DFT results

- gas-phase dissociative electron attachment e⁻ + CoCp(chd) → CoCp⁻ + chd, chd: 1,3-cyclohexadiene: r²SCAN-D4//ωB97X-D3(BJ) (remark: not checked against measurements; a structure keeps a stray imaginary mode) thermochemical threshold energy at 0 K 2.22 eV
- SiH2Cl2* dissociation to SiH2Cl* + Cl* over I-precovered (5.9 nm⁻²), Si-terminated C54-TiSi2(111), supercell area of 1.36 nm²: r²SCAN+rVV10//rev-vdW-DF2 (remark: not checked against measurements; the surface itself rearranges; the layer rearranges into a lower form than its reference; the layer has a lower arrangement that the search missed) reaction energy (each species adsorbed separately) 0.32 eV
- transition state in the aqueous oxidation of the Si-Ge bond of SiH3-GeH3 (a cluster model of SiGe) by ClO⁻, 3 further explicit waters, etchant at 1 mol/L, one-step oxidation; at this point: Si-O forms, Ge-O forms, Si-Ge breaks and O-Cl breaks: ωB97M-V/SMD//B3LYP-D4 Si-Ge Wiberg bond order (bond to the leaving group) 0.78, intrinsic atomic orbital charge on the central Si 0.64 e, intrinsic atomic orbital charge on the leaving Ge 0.15 e, Si-O Wiberg bond order (forming bond) 0.41
- amorphous InGaZnO_x (In/Ga/Zn molar ratio 2/1/2), Ga atom (bonded to 4 O; 3.63 Å from the defect) at an O vacancy (charge +2; the missing O was bonded to 1 In, 1 Ga and 1 Zn; nearest metals Zn at 2.7 Å, Zn at 2.7 Å, Ga at 2.8 Å, In at 3.1 Å and Ga at 3.6 Å): r2SCAN (remark: not checked against measurements; a learned potential made the glass; includes a lasting rearrangement of the glass; without the cell's charged background, about 0.2 eV higher per unit of positive charge; with the core hole its sign may differ) initial-state Ga 1s binding-energy shift (relative to its element's mean in the defect-free film) 0.10 eV, initial-state Ga 1s binding-energy shift (relative to the same atom without the defect) 0.01 eV
- gallium(III) nitride (GaN), As substitutional on N next to F in an interstitial position, charge 0, spin 1/2, about Cs symmetry, nucleus: N with 4 Ga at 1.92 to 1.98 Å, 3.17 Å from the atom with the most spin: r²SCAN on HSE06 geometries (remark: this charge is never the stable one; in a test radical the isotropic part was over 25% off the all-electron value) isotropic ¹⁴N hyperfine coupling a 18.7 MHz, axial ¹⁴N hyperfine coupling b (A∥ = a + 2b) 5.54 MHz
- h-boron nitride, N antisite on the B site next to a B vacancy, at the measured lattice, charge +1, spin 1, about C2v symmetry, nucleus: N with 1 N at 1.36 Å and 2 B at 1.44 to 1.45 Å, 1.36 Å from the atom with the most spin, mean of 2 alike: PBEsol on HSE06 geometries isotropic ¹⁴N hyperfine coupling a -1.76 MHz, axial ¹⁴N hyperfine coupling b (A∥ = a + 2b) 2.55 MHz, quadrupole coupling eQVzz/h of ¹⁴N 3.12 MHz, net spin on the atom (in its Voronoi cell) 0.098 electrons
- Ga2O3 in the amorphous state, O atom (neighbours Ga at 1.84 Å (which has 4 O), Ga at 1.88 Å (5 O), Ga at 1.95 Å (6 O)), quenched structure 6, no defects, broadening of 1 eV, energy axis shifted so the ZnO peak matches experiment: r²SCAN with half a core hole (remark: such values missed their lab check; a learned potential made the glass) onset of the O K-edge absorption (where the cross-section reaches 0.25 Mb) 533.13 eV, centroid of the O K-edge absorption (over 528 to 548 eV) 539.46 eV, peak energy of the O K-edge absorption (1st of 2 peaks) 534.9 eV, peak energy of the O K-edge absorption (2nd of 2 peaks) 539.2 eV
- (10-10) surface of β-Si3N4 with NH2 and NH coverages of 4.5 and 4.5 nm⁻², Hf atom (bonded to 4 N, and to 2 N of the surface) of intact adsorbed Hf(NMe2)4, surface concentration Γ = 0.76 nm⁻²: HSE06 ΔSCF on r²SCAN+rVV10 geometries (remark: its lab check passed, but had no case like this; its calibration, in a metal, may not carry over; less sure for a transition metal in a compound) core-level Hf 4f7/2 binding energy (from the vacuum level of the adsorbate-free surface, calibrated to one measured line) 18.64 eV
- abstraction reaction Ta(CH3)3Cl2 + O → Ta(CH2)(CH3)2Cl2 + OH in the gas phase: ωB97X-D3(BJ) activation entropy at 298 K and 1 bar (from separated reactants, triplet path) -111.4 J/(mol K), zero-point contribution to the activation enthalpy (from separated reactants, triplet path) -11.1 kJ/mol
- hydroxylated bixbyite In2O3 (111) bearing 3.4 bridging OH/nm², reaction O-H* + SiCl4 → O-SiCl3* + HCl (first ligand exchange), cell area 1.78 nm²: HSE06-D3(BJ)//r²SCAN+rVV10 (remark: r2SCAN+rVV10 missed its lab check on barriers; a barrierless path may exist; a higher saddle may lie on the way; the saddle covers only a later part of the step) activation barrier (largest rise from a minimum to a saddle) 0.11 eV, transition-state energy (relative to the separated reactants) -1.57 eV, overall barrier (largest rise from any state to a later one, desorption included) 0.48 eV
- zircon-type hafnium orthosilicate, F substitutional on O next to a Si antisite on the Hf site, charge +2, spin 1/2, about C1 symmetry, nucleus: Hf with 8 O at 2.05 to 2.56 Å, 2.15 Å from the atom with the most spin: DD-PBE0 on HSE06 geometries net spin on the atom (in its Voronoi cell) -0.011 electrons
- pristine (10-10)-oriented slab of wurtzite-phase ZnO, Cl atom (in Cl2Ti; bonded to Ti, and to 2 Zn of the surface) of the adsorbed product of the step TiCl3* → TiCl2* + Cl* (earlier: TiCl4 dissociates at its bond to Cl), surface concentration Γ = 0.75 nm⁻²: r²SCAN ΔSCF on r²SCAN+rVV10 geometries (remark: its lab check passed, but had no case like this; the product may have lower forms) core-level Cl 2p3/2 binding energy (from the vacuum level of the adsorbate-free surface, calibrated to one measured line) 204.64 eV